TS of the protolysis WCl₆(g) + HBr(g) → WBrCl₅(g) + HCl(g), singlet path
functional: ωB97X-D3(BJ)
magnitude of the imaginary frequency: 400 cm-1
total Hirshfeld charge on the first reactant's atoms: -0.09 e

Si(111), with one OH on each top Si atom, reaction O-H* + SiH3(NiPr2) → O-SiH3* + HNiPr2 (first ligand exchange), 1.15 nm² cell
functional: r2SCAN+rVV10
remark: this method missed its lab check on barriers
activation barrier (from the adsorbed state): 0.37 eV
transition-state energy (relative to the separated reactants): -0.23 eV
reverse barrier (from the adsorbed products): 0.86 eV
overall barrier (largest rise from any state to a later one, desorption included): 0.37 eV

Ti(CH₃CH(CH₃)OH)(NH₂) adsorbed on the N/Ti-terminated TiN(100) surface
functional: optB88-vdW//rev-vdW-DF2
remark: the same calculation in rev-vdW-DF2 missed its lab check; some starts fell apart, so it may be short-lived
formation energy (against Ti(s), CH4(g), H2O(g), NH3(g) and H2(g)): 1.18 eV

a-GaZnO (Ga:Zn = 1:1), O atom (neighbours Ga at 1.86 Å (which has 4 O), Ga at 1.86 Å (5 O), Zn at 2.21 Å (4 O), Zn at 2.27 Å (5 O); 2.61 Å from the defect) at an O vacancy (charge +2; the missing O was bonded to 2 Ga and 1 Zn; nearest metals Zn at 1.5 Å, Ga at 2.1 Å, Ga at 2.9 Å, Zn at 3.1 Å and Ga at 3.3 Å), 1 eV broadening, energy scale calibrated to ZnO's measured peak
functional: LAK with a full core hole on r2SCAN geometries
remark: such values missed their lab check; a learned potential made the glass; includes a lasting rearrangement of the glass
onset of the O K-edge absorption (where the cross-section reaches 0.25 Mb): 532.21 eV
centroid of the O K-edge absorption (over 528 to 548 eV): 538.58 eV
peak energy of the O K-edge absorption (1st of 4 peaks): 535.1 eV
peak energy of the O K-edge absorption (2nd of 4 peaks): 538.1 eV
peak energy of the O K-edge absorption (3rd of 4 peaks): 540.4 eV
peak energy of the O K-edge absorption (4th of 4 peaks): 543.9 eV